First-principles data

crystal; case; functional; remark; quadrupole coupling C_Q of ¹⁷O [MHz]; field-gradient asymmetry η
low-density non-crystalline InGaZnO4 (mass density 5.24 g/cm³); "O atom (bonded to 2 In and 1 Zn; 3.64 Å from the defect) at an O vacancy (charge 0; the missing O was bonded to 1 In and 2 Zn; nearest metals Zn at 1.6 Å, In at 1.8 Å, Zn at 2.1 Å, Zn at 3.8 Å and In at 4.0 Å)"; DFT-r2SCAN; "such values missed their lab check; a learned potential made the glass"; 2.25; 0.41